Calculated properties

* the reactant complex of the gas-phase protolysis CuI + HN(CH3)2 → Cu(N(CH3)2) + HI, singlet: ωB97X-D3(BJ) entropy minus the summed entropies of the isolated reactants, all at 1 bar and 298 K -148.4 J/(mol K), total Hirshfeld charge of the reactant 1 fragment -0.24 e
* reactant complex of the gas-phase protolysis Rh(MeCp)(chd) + HCOOH → Rh(HCOO)(chd) + MeCpH, singlet; MeCpH: 1-methylcyclopentadiene, chd: 1,3-cyclohexadiene: ωB97X-D3(BJ) entropy minus the summed entropies of the isolated reactants, all at 1 bar and 298 K -155.4 J/(mol K), total Hirshfeld charge of the reactant 1 fragment 0.06 e